Computed values

tetragonal HfIrRh2 (No. 123)
functional: r2SCAN
formation energy: -0.80 eV per atom

rhombohedral AgBiO2 (No. 166)
functional: mBEEF
formation energy: -0.83 eV per atom